{"formula": "gaseous W(CO)4(thf)⁻", "case": "doublet, anion of: tetracarbonyl(tetrahydrofuran)tungsten", "xc": "ωB97X-D3(BJ)", "Hirshfeld charge on W [e]": -0.03, "lowest net charge of one carbonyl ligand from Hirshfeld population analysis [e]": -0.31, "maximum Hirshfeld partial charge among the CO ligands [e]": -0.26, "Hirshfeld charge on the THF ligand [e]": 0.15, "W Hirshfeld spin population": 0.39, "min. Hirshfeld spin on one CO ligand": -0.04}